According to LDA, Se (P3121, trigonal) (+1.5% equibiaxial strain in (0001), other strain components zero) has an electron effective mass of 0.10 m_e. According to GGA-PBEsol, orthorhombic NbPO5 (Pnma) (+2% uniaxial strain along [100]) has a longest distance from P to its first shell of neighbours of 1.547 Å and a mean transverse strain of -0.682 %.